DFT results

PBEsol run on Mo1 Ni1 Ru2 (space group P4/mmm, #123), Co atom occupying a Ru lattice site, 1 out of 16 finished: density of states within about 0.4 eV of the Fermi level = 0.839 states/eV per atom, spin polarisation near the Fermi level = 0.14 %, net spin moment of the cell = 1.548 μB, largest spin moment on one atom = 1.013 μB
N12 run on Mn1 Re1 Si2 Sr2 (space group P-4m2, #115) (remark: doubtful: the cell and its end members may not have kept one structure) finished: energy of mixing from SrMnSi and SrReSi in the P4/nmm structure = -13.52 meV/atom
HSE06 run on Al7 Ti1 (space group P2/m, #10), Ta atom occupying a Ti lattice site, 1 out of 4 finished: density of states within about 0.4 eV of the Fermi level = 0.373 states/eV per atom
HSE06 run on geikielite (MgTiO3) (space group R-3), Cu substituting for Ti, 7.14% Cu (remark: doubtful: the cells may be in different spin or electronic states, so their differences needn't come from the stated change) finished: theoretical widest gap near the Fermi level = 2.174 eV, theoretical gap between filled and empty levels = 1.182 eV, largest spin moment on one atom = 0.521 μB [experiment: undoped MgTiO3 (geikielite, R-3): band gap 3.7 eV]
PBEsol run on Br3 Fr1 Rb2 (space group P-3m1, #164) finished: formation energy = -1.8 eV per atom
r2SCAN run on Al1 Ga1 Sb2 (space group Pmn21, #31), (100)-oriented surface, d_slab = 8.7 Å finished: surface energy = 0.5 J/m²
PBEsol run on Bi3AsTe3 (space group P21/m) finished: volume = 33 Å³ per atom
PBEsol+DMFT run on Al1 Fe1 Ru2 (space group R-3m, #166), Mn atom occupying a Fe lattice site, 1 out of 8 finished: largest lasting moment of a d shell in the paramagnet = 2.864 μB, largest instantaneous moment of a d shell = 3.191 μB
BLYP run on Hf1 N5 Zr4 (space group I4/mmm, #139), Ti atom occupying a Zr lattice site (site 1 of 2), 25% Ti doping finished: density of states within about 0.4 eV of the Fermi level = 0.397 states/eV per atom
HSE06 run on Sb2 Sn1 Zn1 (space group I-42d, #122), Cu atom occupying a Sn lattice site, 1 out of 8 (remark: doubtful: it includes the strain energy of another functional's geometry) finished: substitution energy = 1.7 eV
r2SCAN run on Li1 Pb1 Yb1 (space group P-6m2, #187), (11-20)-oriented surface, d_slab = 7.3 Å finished: work function = 3.6 eV
HSE06 run on Ba2 O8 Si3 (space group P21/c, #14), (001)-oriented surface, d_slab = 13.9 Å finished: surface energy = 1.1 J/m²